According to HSE06 on r2SCAN geometries, an In atom (bonded to 6 O; 3.41 Å from the defect) at an O vacancy holding one H (charge +1; as H on metal; the missing O was bonded to 2 In and 1 Ga; nearest metals Ga at 1.6 Å, In at 2.1 Å, In at 2.9 Å, In at 3.1 Å and Ga at 3.2 Å) in a-InGaZnO (In:Ga:Zn = 4:2:3) (remark: such values missed their lab check, which had only other elements; a learned potential made the glass) has a quadrupole coupling constant C_Q of ¹¹⁵In of 118 MHz. At the r2SCAN+rVV10 level, 8-layer WSe₂ with AbA BcB CaC AbA BcB CaC AbA BcB stacking (sites lettered from the bottom, anions in capitals) shows a unit-cell parameter frozen at the single-layer value of 3.303 Å, a ΔV (top vacuum − bottom vacuum) of -340.4 mV and a perpendicular 2D polarization P_⊥ (positive from bottom to top) of -3.014 pC/m. At the transition-state theory on optB88-vdW//r2SCAN+rVV10 level, tetraisopropoxohafnium adsorbed on a full inhibitor layer of aniline (bound by aniline → C6H6N* + ½ H2; 1.9 per nm²) on bare Ru(0001) (1.57 nm² cell) (remark: not checked against measurements; with estimated vibrations) shows an Arrhenius activation energy for molecular desorption (250 °C) of 2.12 eV, a log10[k_des,mol (s⁻¹)] at 150 °C of -3.8, a log10[k_des,mol (s⁻¹)] at 250 °C of 1.1 and a log10[k_des,mol (s⁻¹)] at 350 °C of 4.4. At the r2SCAN+rVV10 level, one CH4 molecule in hydrogenated amorphous silicon carbonitride (SiCN:H) with 39% H (modelled as Si36N22C28H54) (at one cell's bottleneck, centred 2.11 Å from the nearest atom of the undisturbed glass, closest contact H to H 1.95 Å, at the transition state) (remark: the glass is a bond-switching model) shows a net Bader charge on the molecule of -0.01 e, a maximum bond length in the molecule of 1.092 Å, a maximum host-atom displacement of 1.18 Å and a glass-network distortion energy ΔE_dist of 0.26 eV. According to PBEsol on r2SCAN+rVV10 geometries, a free-standing (001) slab of polar orthorhombic (Pca21) HfO₂ with 6 cation layers (polar axis c, with 1 × (O replaced by 2 Cl) on each face per 26 Å² cell, faces named by its polarization as cut) (remark: not checked against measurements; the film left that phase as it relaxed, and what it became depends on the search) has an area-normalized excess energy ΔE/2A (average of both faces, relative to the crystal and free HCl and H₂O at 0 K) of 1.079 J/m2, a relative energy ΔE with the bulk m-phase (P21/c) and isolated HCl and H₂O at 0 K as reference states of 354.1 meV per cation and a vacuum level (VL) offset of the +P face with respect to the −P face of -0.09 eV. According to r2SCAN+rVV10, adsorbed Ir cluster of size n = 2 on Co(0001) (unreacted with the surface) (remark: this method missed its lab check) has an energy of the heaped or upright form less the flat-lying form of 3.04 eV. According to HSE06 on r2SCAN geometries, an O atom (bonded to 2 In and 1 Zn; 2.46 Å from the defect) at an O vacancy holding two H (charge +2; as one H on metal and a hydroxyl; the missing O was bonded to 1 In and 3 Zn; nearest metals Zn at 1.7 Å, Zn at 2.2 Å, Zn at 2.2 Å, In at 2.5 Å and Zn at 3.0 Å) in a-InGaZnO (In:Ga:Zn = 2:1:3) (remark: such values missed their lab check; a learned potential made the glass) has a ¹⁷O C_Q of 5.67 MHz. At the DFT-PBEsol level, Pt at the Σ5 (310)[001] symmetric tilt grain boundary in bcc Mo (one solute atom per 0.78 nm²) (remark: only its sign in r2SCAN was checked against measurements) shows a Rice-Wang strengthening energy per solute atom (positive = strengthening, negative = embrittling), solute in its most stable site on either fracture surface of -0.78 eV. At the DFT-r2SCAN level, a B substitutional on Si (B(Si)) in α-quartz SiO₂ [P3₂21] (net spin 2 μB at charge +1 and 1 μB at charge 0, in a metastable form at charge +1) (remark: the same atoms are lower as another defect; one charge would lose its carrier to a band; one vibration describes it poorly; from an extrapolated curve; such values missed their lab check) shows a Huang–Rhys factor in charge state +1, starting from the geometry of charge state 0 of 13. At the LAK on r2SCAN geometries level, an In atom (bonded to 5 O and 1 H; to 5 O without the defect; 1.99 Å from the defect) at an O vacancy holding one H (charge -1; as H on metal; the missing O was bonded to 2 In and 1 Ga; nearest metals In at 1.7 Å, In at 1.8 Å, In at 2.1 Å, In at 3.0 Å and In at 3.6 Å) in a-InGaZnO (In:Ga:Zn = 4:1:1) (remark: such values missed their lab check, which had only other elements; a learned potential made the glass; it may ionize in a larger cell; metals trap two of the electrons, and in HSE06 such forms are almost never as stable as charge +1) shows a quadrupole coupling constant C_Q of ¹¹⁵In of -138 MHz. At the B3LYP-D4/C-PCM level, the splitting of the silicon–hydrogen bond of Si(OSiH₃)₃–H (a cluster mimicking the native oxide film on silicon) by HF₂⁻ in water (3 further explicit waters, etchant at 1 mol/L, associative path) (remark: this method missed its lab check) shows a Gibbs free energy increase at 25 °C between the two points that define the ωB97M-V barrier of 102.3 kJ/mol. At the DFT-PBEsol level, MgO [Fm3̄m] (in shear on (111) along [11-2], other stresses relaxed) shows a true shear stress τ at γ = 1.4% of 1.62 GPa, a true shear stress τ at γ = 3.5% of 4.08 GPa, a true shear stress τ at γ = 7% of 8.19 GPa, a true shear stress τ at γ = 10.5% of 12.1 GPa, a true shear stress τ at γ = 14% of 15.8 GPa and a true shear stress τ at γ = 17.5% of 19.0 GPa. At the DFT-r2SCAN level, near-interface V_O in a HfO₂/SiO₂/Si(001) heterostructure (2.6 Å into the amorphous SiO2 from interface 3, the second interface of SiO2 with HfO2, at a site bonded to 1 Hf + 1 Si) (remark: one site in one model; a metastable level in HSE06; the same calculation in HSE06 missed its lab check) shows a Fermi energy relative to the Si VBM at which charge states +1 and 0 are equally stable of 0.17 eV. At the ωB97X-D3(BJ) level, gaseous SiHF2Cl⁻ (doublet, anion of: chlorodifluorosilane) (remark: the ion is at best metastable) shows a Hirshfeld spin density on H of 0.05, a min. Hirshfeld spin on one F atom of 0.03, a max. Hirshfeld spin on any one F atom of 0.09 and a Hirshfeld spin density on Cl of 0.17. According to rev-vdW-DF2, the reaction Al(N(CH₃)₃)* → Al* + N(CH₃)₃* on Al/Sc-terminated Al₃Sc(111) has a TS Al···N distance (bond cleavage) of 3.21 Å, a ν_imag of the transition state (magnitude, slab frozen) of 76 cm^-1, a Bader charge on the adsorbate in the transition state (net) of 0.06 e and a zero-point vibrational energy correction to the forward reaction barrier of -0.07 eV. At the DFT-r2SCAN level, vacancy-mediated migration of Si in Ti₂N [P4₂/mnm] (on Ti's site, paired with a vacancy of Ti) (remark: not checked against measurements) shows a solute–vacancy binding energy (positive = attractive) of 0.53 eV.